First-principles data

Cs₃BiTe₃ (cesium bismuth telluride) (#15) / r2SCAN+rVV10 / shear modulus 4 GPa / Young's modulus of elasticity 11 GPa
HgS (mercury sulfide) (#15) / r2SCAN+rVV10 / shear modulus 13 GPa / Young's modulus of elasticity 34 GPa
Nb₃SiO₆F₆ (#229) / r2SCAN / shear modulus 79 GPa / Young's modulus of elasticity 206 GPa
La₂BeGeO₆ (#5) / r2SCAN / shear modulus 52 GPa / Young's modulus of elasticity 138 GPa
Nd2NiPdO5 (P2/m) / r2SCAN / shear modulus 65 GPa / Young's modulus of elasticity 172 GPa
antiperovskite Sc₃InB (#221) / r2SCAN / shear modulus 61 GPa / Young's modulus of elasticity 147 GPa
inverse perovskite K₃AuO / r2SCAN / shear modulus 13 GPa / Young's modulus of elasticity 33 GPa
LaBO₃ (#62) / r2SCAN / shear modulus 52 GPa / Young's modulus of elasticity 134 GPa
Fe2Ir3Sn (Cmmm) / r2SCAN / shear modulus 98 GPa / Young's modulus of elasticity 259 GPa
InGaN₂ (indium gallium nitride) (#122) / r2SCAN+rVV10 / shear modulus 78 GPa / Young's modulus of elasticity 203 GPa
AgCuHgZnI₆ (#5) / r2SCAN+rVV10 / shear modulus 8 GPa / Young's modulus of elasticity 20 GPa
intermetallic Y₃Pd₇Au₂ (#10) / r2SCAN+rVV10 / shear modulus 68 GPa / Young's modulus of elasticity 177 GPa